RPBE run on O diffusion along the Σ3 (111)[1-10] symmetric tilt grain boundary in bcc Ta (remark: the same calculation in r2SCAN missed its lab check) finished: O interstitial migration barrier along [1-10] = 1.69 eV, O interstitial migration barrier along [11-2] = 1.69 eV